Computed values

When a neutral Pt antisite on the Ta site in TiTaCo4Pt2 (Pmm2, no. 25) (32 atoms per supercell, pure elements as reference) is calculated with DFT-r2SCAN (remark: doubtful), the formation enthalpy is 1.77 eV.